Simulation summary

With PBE0-D3(BJ)//ωB97X-D3(BJ), we obtain for the gas-phase DEA reaction SbH2I + e⁻ → SbH2 + I⁻ (remark: not checked against measurements) a minimum energy thermochemically required for the reaction at 0 K of -0.81 eV.